Simulation summary

r²SCAN+rVV10 predicts that the etch step *Ga + *NH + HF(g) + NH3(g) → *Ga-F + *NH-H + NH3(g) (HF splitting its H-F bond over Ga and NH, with NH3 as the proton's relay) on (10-10)-oriented GaN with one Ga–NH2 bond per surface Ga and one N–H bond per surface N (0.99 nm² surface cell) has a ZPE correction to the coadsorption energy of both molecules before reaction of 0.17 eV. r²SCAN+rVV10 gives the reaction N-TiCl3* + NH3 + NH3 → N-TiCl2(NH2)* + NH3·HCl (co-reactant's ligand exchange; following N-H* + TiCl4 → N-TiCl3* + HCl; the grafted Ti is bonded to one N and two NH of the surface) on TiN(111) capped by a complete NH layer occupying the next N layer's sites (0.93 nm² surface cell) a zero-point correction to the co-adsorption energy of both molecules before reaction of 0.15 eV.